At the r2SCAN meta-GGA level, tetragonal Sc$_2$NiGa$_8$ (P4/mmm, #123) shows a V/N of 16 Å^3/atom. According to r2SCAN+rVV10, C8H2Mn2O6 (R-3) has a V/N of 26 Å^3/atom. According to r2SCAN+rVV10, monoclinic Fr3RhCl6 (C2/m) has a V/N of 34 Å^3/atom. According to r2SCAN meta-GGA, cubic ZrNiRhAl (F$\bar{4}$3m, #216) has a V/N of 15 Å^3/atom.